When a Zn atom (bonded to 4 O at 1.98 to 2.10 Å) in a-InGaZnO$_{4}$ at a low density of 4.75 g/cm³ (quenched, defect-free, sample ID 7) is calculated with LAK on r2SCAN geometries (remark: such values missed their lab check; a learned potential made the glass), the quadrupole coupling C_Q of ⁶⁷Zn is 13.7 MHz.
When a Zn atom (bonded to 4 O; 3.44 Å from the defect) at interstitial H (charge -1; as H on metal; nearest metals Zn at 1.7 Å, In at 2.0 Å, In at 2.6 Å, Zn at 3.0 Å and Ga at 3.1 Å) in amorphous InGaZnO_x (In/Ga/Zn molar ratio 5/1/6) is calculated with LAK on r2SCAN geometries (remark: such values missed their lab check; a learned potential made the glass; usually not the lowest form at this charge), the quadrupole coupling C_Q of ⁶⁷Zn is -17.1 MHz.
We ran LAK on r2SCAN geometries on a Zn atom (bonded to 4 O; to 5 O without the defect; 2.53 Å from the defect) at an O vacancy (charge +2; the missing O was bonded to 2 In, 1 Ga and 1 Zn; nearest metals Ga at 2.1 Å, In at 2.3 Å, Zn at 2.5 Å, In at 2.7 Å and Ga at 3.6 Å) in amorphous InGaZnO_x (In/Ga/Zn molar ratio 1/3/2) (remark: such values missed their lab check; a learned potential made the glass; includes a lasting rearrangement of the glass) and found that its quadrupole coupling C_Q of ⁶⁷Zn is 31.1 MHz.
When a Zn atom (bonded to 4 O; 3.25 Å from the defect) at an O vacancy (charge +2; the missing O was bonded to 1 In, 1 Ga and 1 Zn; nearest metals Ga at 1.9 Å, In at 2.1 Å, Zn at 2.3 Å, Zn at 3.2 Å and Zn at 3.3 Å) in amorphous InGaZnO_x (In/Ga/Zn molar ratio 1/1/4) is calculated with LAK on r2SCAN geometries (remark: such values missed their lab check; a learned potential made the glass; includes a lasting rearrangement of the glass), the quadrupole coupling C_Q of ⁶⁷Zn is 17.0 MHz.
When a Zn atom (bonded to 4 O; 2.55 Å from the defect) at an O vacancy holding one H (charge -1; as H on metal; the missing O was bonded to 1 In, 1 Ga and 2 Zn; nearest metals In at 1.4 Å, In at 2.1 Å, In at 2.1 Å, Zn at 3.0 Å and Ga at 3.4 Å) in amorphous InGaZnO_x (In/Ga/Zn molar ratio 4/2/3) is calculated with HSE06 on r2SCAN geometries (remark: such values missed their lab check; a learned potential made the glass; metals trap two of the electrons, and in HSE06 such forms are almost never as stable as charge +1), the quadrupole coupling C_Q of ⁶⁷Zn is 45.9 MHz.
We ran LAK on r2SCAN geometries on a Zn atom (bonded to 4 O; 3.97 Å from the defect) at an O vacancy (charge 0; the missing O was bonded to 4 Zn; nearest metals Zn at 1.5 Å, Zn at 1.6 Å, Zn at 2.3 Å, Zn at 2.4 Å and Zn at 3.6 Å) in amorphous Ga-Zn oxide (Ga:Zn = 1:5) (remark: such values missed their lab check; a learned potential made the glass) and found that its quadrupole coupling C_Q of ⁶⁷Zn is 19.5 MHz.
We ran LAK on r2SCAN geometries on a Zn atom (with a share of the trapped electrons; neighbours O at 1.92, 1.99 and 2.13 Å; nearest metal Zn at 2.39 Å; 1.83 Å from the defect) at an O vacancy holding one H (charge -1; as H on metal; the missing O was bonded to 1 In and 3 Zn; nearest metals Zn at 1.5 Å, Zn at 1.7 Å, Zn at 1.8 Å, Zn at 2.6 Å and Zn at 2.9 Å) in a-InZnO (In:Zn = 1:3) (remark: such values missed their lab check; a learned potential made the glass; metals trap two of the electrons, and in HSE06 such forms are almost never as stable as charge +1) and found that its quadrupole coupling C_Q of ⁶⁷Zn is 25.2 MHz and its field-gradient asymmetry η is 0.68.
When a Zn atom (with a share of the trapped electrons; neighbours O at 1.94, 2.02 and 2.17 Å; nearest metal In at 2.63 Å; 2.33 Å from the defect) at interstitial H (charge -1; as a hydroxyl; nearest metals Zn at 2.3 Å, Zn at 2.4 Å, In at 2.5 Å, Zn at 2.8 Å and Zn at 3.1 Å) in amorphous In-Ga-Zn oxide (In:Ga:Zn = 1:1:2) is calculated with HSE06 on r2SCAN geometries (remark: such values missed their lab check; a learned potential made the glass; metals trap two of the electrons, and in HSE06 such forms are almost never as stable as charge +1), the quadrupole coupling C_Q of ⁶⁷Zn is 23.1 MHz and the field-gradient asymmetry η is 0.38.